Calculations on the point defect Mg(Ga) in GaN with the study of a defect (r2SCAN, against HSE06's band edges) yield a ΔE_f of the defect at midgap under optimal growth conditions for its formation of 0.85 eV.